HISS predicts that Li$_{2}$MnTeO$_{6}$(100) (#5) (7.1 Å film) (remark: doubtful: it includes the strain energy of another functional's geometry) has a γ$_{surf}$ of 1.31 J/m^2.

r²SCAN gives rutile-type SiO$_{2}$(100) (4.2 Å film) a γ$_{surf}$ of 1.33 J/m^2. In experiments on SiO2 (phase not stated), the mean surface energy is 0.287 J/m².

GGA-PBEsol predicts that YAu$_{2}$(001) (#139) (8.9 Å film) has a γ$_{surf}$ of 1.48 J/m^2.

r²SCAN predicts that the (010) surface of La6BiSe5 (C2/m) (13.0 Å film) has a γ$_{surf}$ of 0.91 J/m^2.

HISS gives the (100) surface of Hf2Si (I4/mcm) (9.8 Å film) (remark: doubtful: it includes the strain energy of another functional's geometry) a γ$_{surf}$ of 2.94 J/m^2.

SevenNet-0 (machine-learned potential) predicts that Ga$_{8}$Sn(110) (#139) (6.1 Å film) has a γ$_{surf}$ of 0.37 J/m^2.

DFT-LDA predicts that MgVO$_{3}$(010) (#63) (15.2 Å film) (remark: doubtful: it includes the strain energy of another functional's geometry) has a γ$_{surf}$ of 0.90 J/m^2.

GGA-PBEsol predicts that the (101) surface of Sc5AuCu4 (P4/mmm) (12.7 Å film) has a γ$_{surf}$ of 1.68 J/m^2.

PET-MAD-S 1.6 (machine-learned potential) gives the (10-11) surface of Li2BaCd2Ge2 (R-3m) (11.7 Å film) a γ$_{surf}$ of 0.73 J/m^2.

DFT-LDA gives LaSe$_{2}$(001) (#14) (8.4 Å film) (remark: doubtful: it includes the strain energy of another functional's geometry) a γ$_{surf}$ of 0.84 J/m^2.

r2SCAN+rVV10 gives Tl$_{2}$MnSiSe$_{4}$(100) (#121) (11.9 Å film) (remark: not the ground state; doubtful: it includes the strain energy of another functional's geometry) a γ$_{surf}$ of 0.32 J/m^2.

HSE gives ScZrSi(100) (#129) (4.0 Å film) (remark: doubtful: it includes the strain energy of another functional's geometry) a γ$_{surf}$ of 1.57 J/m^2.

HSE predicts that the (100) surface of YbAu2Si2 (I4/mmm) (6.4 Å film) (remark: doubtful: it includes the strain energy of another functional's geometry) has a γ$_{surf}$ of 1.06 J/m^2.

GGA-PBEsol gives the (110) surface of TiNbC2 (P4/mmm) (8.8 Å film) a γ$_{surf}$ of 1.68 J/m^2.

rev-vdW-DF2 predicts that the (110) surface of PbHfO3 (C2/m) (3.7 Å film) (remark: doubtful: it includes the strain energy of another functional's geometry) has a γ$_{surf}$ of 0.61 J/m^2.

HSE predicts that CoGe$_{2}$(100) (#12) (10.8 Å film) (remark: doubtful: it includes the strain energy of another functional's geometry) has a γ$_{surf}$ of 1.18 J/m^2.